Calculated properties

Formula; Space group; Case; Method; Remark; Near-Fermi-level density of states (DOS, window half-width ≈ 0.4 eV) [states/eV per atom]
HfTiPtSe₆; No. 156; neutral Pt-on-Ti antisite defect, 36-atom cell; PBE+D3(BJ); -; 0.232
PtSSe; No. 164; -; DFT (PBE); -; 0.199
TaWS₄; No. 187; -; r2SCAN meta-GGA; -; 0.323
CoAl5; P2/m; neutral Al vacancy (next to 8 Al and 4 Co), 36-atom cell; DFT-LDA; -; 0.440
ordered InTe₀.₅Se₀.₅; No. 123; neutral Se interstitial, 32-atom cell; r2SCAN meta-GGA; -; 0.377
3C-metallic silver; -; Pd on a lattice site, 1 in 27; r2SCAN meta-GGA; doubtful; 0.242
CaMg2; P63/mmc; -; DFT (PBE); -; 0.606
L12 ScAl3; Pm-3m; Ti substituting for Sc, 12.5% Ti; r2SCAN+D3(BJ); -; 0.297
Hf₅N₅O₂; No. 12; Zr at the Hf position (next to 4 N and 2 O), 1 in 15; rev-vdW-DF2; -; 0.112
RuCu₂Al₆; No. 164; neutral Cu vacancy, 36-atom cell; SCAN; -; 0.345
Ru₂RhAl₃; No. 164; -; DFT (PBE); doubtful; 0.515
HfZrW4; F-43m; -; optB88-vdW; -; 0.497